First-principles data

At the r2SCAN+U level, Fr2TlFeO4 (I-4) shows an in-plane (ab) hole effective mass of 9.2 m0 and a hole effective mass along the c axis of 11 m0.
At the r2SCAN+rVV10 level, triclinic C8H28Cl8N4O2Sn (P-1, triclinic) shows a mh* (6° from b) of 6.9 m0, a hole effective mass mh* at 26° to the [111] axis of 14 m0 and a hole effective mass mh* at 12° to the [10−1] axis of 23 m0.